Computed values

crystal	case	functional	remark	result
slab of Si(110) whose top-layer atoms are each capped with one H	etch step Cl2(g) → Cl (on a further H) + Cl (on the site's own Si and its neighbour Si), with the surface's Si-Si (the named bond) and Si-H parted, which frees HCl (the first reaction of Cl2 near the Si-Si chain bond of (*Si)(*SiH)SiCl2; once the site has reacted with 1 HCl), periodic slab with a lateral area of 1.25 nm²	r2SCAN+rVV10	-	Cl-Cl distance at the transition state (a bond that the reaction breaks) 2.16 Å
clean W(110)	reaction HfCp2Cl2 → Hf(C5H5)2Cl* + Cl* (HfCp2Cl2 = dichlorobis(cyclopentadienyl)hafnium) at a full inhibitor layer of bis(dimethylamino)dimethylsilane (bound by SiMe2(NMe2)2 → SiC4H12N* + C2H6N*; 1.3 per nm²), in-plane cell area 1.48 nm², pressure of the gas 10 Pa	transition-state theory on rev-vdW-DF2//r2SCAN+rVV10	not checked against measurements; its electronic state is in doubt; the inhibitors move aside, over an unknown barrier; with estimated vibrations	log10 of the rate constant of the reaction from the adsorbed state in s⁻¹ (250 °C) -0.7